Calculated properties

formula, space group, system, functional, remark, result
monoclinic HfO₂, -, "beryllium-on-hafnium substitution (BeHf), net spin 0 μB at charge 0 and 1 μB at charge -1, in a metastable form at charge -1", r2SCAN, it has rearranged away from the named sites; the same atoms are lower as another defect; one charge is never the lowest (negative U); such values missed their lab check, "Franck–Condon energy E_FC in final charge state -1, from the ground-state geometry of initial charge state 0 3.79 eV"
"(Mg, Si)-codoped w-GaN with Mg on 25% and Si on 25% of cation sites", -, "stress-free, one quasi-random Ga24Mg12Si12N48 cell, single domain", HSE06, not checked against measurements, elastic constant C11 336 GPa; elastic constant C12 126 GPa; elastic constant C13 100 GPa; elastic constant C33 347 GPa; elastic constant C44 99 GPa
Al in place of Hf paired with a vacancy of O at the 180° domain wall on (010) in polar orthorhombic (Pca21) HfO2, -, "with the tetragonal pattern reversed and the polar layers in register, which is locally Pbca, charge +1, defect at (0, 0, 0) and (0.25, -0.25, -0.25) of the non-polar parent's cell, 3-fold O site, one defect per 53 Å² of wall, wall moving with oxygen staying in its cation tetrahedron", LDA on r²SCAN+rVV10 geometries, not checked against measurements, intrinsic domain-wall motion barrier (no defect) for the same wall area 1.975 eV
α-cristobalite SiO2(101) with 4.9 single silanols per nm², -, "O atom (bonded to C and Ta; one of 5 alike) of intact adsorbed Ta(OEt)5, coverage 0.61 per nm²", HSE06 ΔSCF on r²SCAN+rVV10 geometries, not checked against measurements, core-level O 1s binding-energy shift (relative to O bonded to C and Ta in gaseous Ta(OEt)5) -0.33 eV
interstitial O in amorphous In-Ga-Zn oxide (In:Ga:Zn = 1:4:1), -, "at a site where it rests at charge 0 as a peroxide ion, with O bonded to Ga at 1.91 Å, Zn at 1.94 Å, and O bonded to Ga at 1.86 Å, In at 2.26 Å", DD-PBE0, "a learned potential made the glass; not checked against measurements, and a related check on crystals missed; a single hole may be bound too weakly; one site in one model", transition level ε(-/2-) measured down from the CBM 2.26 eV; transition level ε(-/2-) measured from the VBM 1.87 eV
amorphous Si2N2O, -, "one triplet O2 molecule, at one cell's lowest site, centred 2.42 Å from the nearest atom of the undisturbed glass, closest contact O to O 2.54 Å", rev-vdW-DF2 on r²SCAN+rVV10 geometries, not checked against measurements; a learned potential made the glass; the search can miss sites where the gas takes an electron or reacts, incorporation energy relative to the isolated gas species (negative if bound) 0.45 eV
cubic diamond (C), -, "magnesium on a lattice site (MgC), charge +1, 3 unpaired electrons, no free-carrier scattering", r²SCAN + T-matrix and Boltzmann transport, this method missed its lab check on dopants that give free carriers; leaves out scattering by the defect's spin or reorientation, "lattice thermal conductivity κ_L (300 K, 1e17 defects/cm³) 2320 W m-1 K-1; k_L (300 K, defect conc. 1e18 cm⁻³) 2190 W m-1 K-1; κ_L at 300 K with 1 × 10¹⁹ defects/cm³ 1590 W m-1 K-1; κ_ph (T = 300 K, N_def = 1 × 10²⁰ cm⁻³) 622 W m-1 K-1"
"HfO₂, polar orthorhombic Pca21 structure, O sublattice 6.25% vacant with no charge compensation", -, "stress-free, Hf32O60 cell, uniform polarization reversal with oxygen crossing the cation planes, through Pbcm", r2SCAN, not checked against measurements, "ferroelectric switching energy barrier 134.1 meV per formula unit; ΔE between final and initial polarization states, E_final − E_initial, with dopants kept on their original sites 0.0 meV per formula unit; spontaneous polarization P_s (half the switched charge along c) 67.1 μC/cm2"
a-Al₂O₃ on a-InGaZn₄O₇, -, O atom (bonded to 3 Al at 1.79 to 1.93 Å; 3.6 Å into the amorphous Al2O3 from the interface) in a stack, HSE06, one small model of the interface, "oxygen partial atomic charge (IAO scheme, ground state) -0.89 e"
"Si0.5Ge0.5(100)-(2×1), with one H on each dimer atom, after adsorbing 6.5 O per nm²", -, 1.23 nm² cell, r²SCAN+rVV10, "a rebuilt layer, which a real surface needn't reach; one random arrangement of the alloy", mean Bader charge per added oxygen atom bonded to 2 Si -1.69 e; ⟨d(O–Si)⟩ for added O bonded to 2 Si 1.633 Å
bare buckled-dimer Si(100)-p(2×2) surface, -, "band of the rock of CH3 bonded to N (the 3rd highest in wavenumber of 3 such; 2 modes per cell) at the reacting site after the step SiMe3(NMe2) → SiMe3* + NMe2*, 1.2 nm² cell", PBEsol, "not checked against measurements; the product may have lower forms; rough, from few k-points", "infrared band strength per cell, summed over the two in-plane axes 16 km/mol"
Si segregated at the Σ3 (112)[11̄0] symmetric tilt grain boundary in fcc Al, -, one solute atom per 0.78 nm², r2SCAN, not checked against measurements, "E_seg^FS (substitutional site in bulk Al → as-cleaved surface site, negative = bound) -0.16 eV"
"dissociative electron ionisation of isolated Pt(OH)₂ (products: Pt(OH), OH⁺, 2 e⁻)", -, -, r²SCAN-D4//ωB97X-D3(BJ), not checked against measurements; a ground state's spin is unsure, thermochemical onset at 0 K 16.68 eV
gas-phase dissociative ionization e⁻ + EtOH → C2H5⁺ + OH + 2 e⁻, -, parent molecule: ethanol, ωB97M-V//ωB97X-D3(BJ), -, thermochemical onset at 0 K 11.96 eV
Bi at the Σ7 (321)[-111] symmetric tilt grain boundary in fcc Au, -, one solute atom per 0.95 nm², r2SCAN, not checked against measurements; the fracture surfaces are metastable, "solute energy at the most stable free-surface site on either side of the fracture, relative to substitutional solution in bulk Au (negative = segregates) -1.70 eV"
SiI₂OC(CH₃)(CHC(CH₃)(O))_ad → acac_ad + SiI₂_ad on NiSi₂(111) (Si termination), -, acac: acetylacetonate, r²SCAN+rVV10//rev-vdW-DF2, the same calculation in rev-vdW-DF2 missed its lab check; a reactant or product has no intact minimum; further bonds break past the saddle, reaction barrier measured from the adsorbed reactant 1.69 eV
alpha-GaN, -, "palladium-on-gallium substitution (PdGa), with the pure elements as reservoirs", r²SCAN with HSE06 band edges, not checked against measurements, energy of defect formation with the Fermi level at the gap centre 5.22 eV; thermodynamically stable charge state at E_F = E_VBM + E_g/2 0.00 e
gas-phase reaction Sn(NMe2)2 → Sn(NMe2) + NMe2, -, -, PBE0-D3(BJ), not checked against measurements, bond dissociation enthalpy at 298 K 236.6 kJ mol⁻¹; ΔS_rxn at 298 K and 1 bar 183 J/(mol K)
"gas-phase dissociative attachment (e + CHF₂CF₂CH₂F → H + CHF₂CF₂CHF⁻, anion made up of weakly associated fragments)", -, "parent molecule: 1,1,2,2,3-pentafluoropropane", CCSD(T)//ωB97X-D3(BJ), not checked against measurements, thermochemical onset at 0 K 1.73 eV
reaction Mo((CH3)3CN)2(N(CH3)2)2(g) + 2 SiH2I2(g) → MoSi2(s) + (CH3)3CNH2(g) + CH3C(CH2)CH3(g) + 2 CH3NCH2(g) + 1/2 H2(g) + 1/2 N2(g) + 4 HI(g), -, -, rev-vdW-DF2, "this method missed its lab check, putting depositions too far uphill", "electronic energy of reaction 3.29 eV; Δ_rG at 200 °C, p_i = 1 bar for every gas -1.17 eV; Δ_rG at 300 °C, p_i = 1 bar for every gas -1.99 eV; Δ_rG at 400 °C, p_i = 1 bar for every gas -2.81 eV"
polar Pca2₁ ZrO₂ containing La on 6.25% of cation sites together with compensating O-site vacancies on 1.56% of O sites, -, "(001) film at -3% biaxial strain, one quasi-random Zr30La2O63 cell", HSE06 on r²SCAN+rVV10 geometries, not checked against measurements, theoretical bandgap (counting any defect levels) 5.11 eV
bare Cu(111), -, "RuO4 adsorbed on a full inhibitor layer of butylamine (bound by BuNH2 → C4H10N* + ½ H2; 6.1 per nm²), 1.48 nm² cell", r²SCAN+rVV10, "it binds more strongly between the inhibitors; the adsorbed precursor is ionized, so this holds only at about one per cell", shortest distance from the molecule's O to an inhibitor's H 2.43 Å; height of the precursor's Ru relative to the undisturbed layer's topmost non-H atom 3.0 Å; net molecular charge in the adsorbed state (Bader partitioning) -0.44 e
the gas-phase reaction Cu(acac)(NMe3) → Cu(acac) + NMe3, -, acac: acetylacetonato, CCSD(T)//PBE0-D3(BJ), -, bond dissociation enthalpy at 298 K 142.1 kJ mol⁻¹
GaAs, F-43m, "ordered alloy with C on 1 of 8 Ga sites, neutral Ga7CAs8 cell of symmetry F-43m, in tension along [111], other stresses relaxed", RPBE, not checked against measurements; the functionals may not fail in the same way; earlier instabilities weren't tested, relative change in theoretical tensile strength σ_th vs. the pure host -51.6 %
solid Rh(nbd)(C5H5), -, "molecular crystal, space group C2/c, 8 formula units per primitive cell, hypothetical packing copied from the Co analogue, an ordered model of a disordered crystal", rev-vdW-DF2, -, calculated density 1.868 g/cm³; unique-axis lattice constant 5.773 Å
tetragonal Hf₀.₅Zr₀.₅O₂ (P42/nmc), -, "clamped to the polar phase's (011) plane at 0% biaxial strain, in its own lowest orientation, one quasi-random Hf16Zr16O64 cell", LDA, the same calculation in r2SCAN+rVV10 missed its lab check; functionals disagree widely, "one third of the trace of the static dielectric tensor at fixed strain 54.7; static κ normal to the film at fixed strain, in-plane fourfold axis 74.4; lowest principal low-frequency permittivity at constant strain, electronic plus ionic 18.6; median principal value of the static relative permittivity tensor, constant strain 71.1; largest principal static dielectric constant at fixed strain 74.4"
monoclinic Ga₂O₃, -, "carbon interstitial (Cᵢ), charge +3, spin 1/2, about Cs symmetry, nucleus: Ga with 6 O at 1.87 to 2.16 Å, 2.56 Å from the atom with the most spin", DD-PBE0 on HSE06 geometries, this charge is never the stable one; the isotropic part lacks core polarization, "isotropic hf interaction constant a of ⁶⁹Ga 118 MHz; b(⁶⁹Ga) (axial hf term, A∥ = a + 2b) 2.65 MHz"
"single Au atom on free-standing monolayer 1H-MoS₂ with a V_MoS3 vacancy complex (one Mo and three neighbouring S, cut from the upper face)", -, at the transition state for passing through, r²SCAN+rVV10, -, z coordinate relative to the sheet's mid-plane -1.27 Å; q_Bader(Au) -0.08 e; Hirshfeld spin moment of Au 0.11 Bohr magnetons; total magnetisation 1 Bohr magnetons; nearest-neighbour Au–S distance 2.43 Å; nearest-neighbour Au–Mo distance 2.70 Å
cubic InAs, F4̄3m, "substitutional Si on the As sublattice at an anti-phase boundary on (110), after sliding sideways from the ideal structure, charge -1", HSE06 on r²SCAN geometries, not checked against measurements, segregation energy at the site closest to the fault plane (negative = bound) -0.452 eV
B20 GaPt, -, r2SCAN structure, LAK + Boltzmann transport with a constant mean free path, the same calculation in r2SCAN missed its lab check, apparent carrier concentration from the magnitude of the mean Hall coefficient at 295 K 0.454 ×10²² cm⁻³; μ_H(295 K) per nm of mean free path 5.01 cm2/V·s
"aqueous Si(OH)₃-OSiH₃ + F⁻ reaction (Si–O cleavage, SiO₂ cluster model)", -, "3 further explicit waters, etchant at 1 mol/L, associative path", ωB97M-V/SMD//B3LYP-D4, this method missed its lab check, "electronic energy of the entrance-channel complex relative to the separated-reactant asymptote -64.6 kJ mol⁻¹; ΔE‡_el (separated reactants → TS1, Si-F bond formation) -46.9 kJ mol⁻¹; electronic energy of the adduct intermediate relative to the separated reactants -61.7 kJ mol⁻¹; electronic energy of the second transition state (Si–O bond breaking) with respect to the isolated reactants -22.7 kJ mol⁻¹; ΔE_elec of the product complex vs. separated reactants -45.0 kJ mol⁻¹"
gas-phase dissociative electron attachment e⁻ + PCl2(NHtBu) → PCl2 + NHtBu⁻, -, -, B2GP-PLYP-D3(BJ)//ωB97X-D3(BJ), not checked against measurements, thermochemical onset at 0 K 2.56 eV